Calculated properties

hexagonal Os in P63/mmc, Na diffusion by exchange with a vacancy, replacing osmium, with an osmium-site vacancy as its partner by RPBE on r2SCAN geometries (remark: not checked against measurements) -> migration barrier (within the (001) plane) 2.81 eV, upper bound on the migration barrier (in all three dimensions) 2.94 eV, top of the highest hop in which the guest moves (above the lowest guest-vacancy pair) 0.65 eV, solute-vacancy binding energy (positive if they attract) 0.47 eV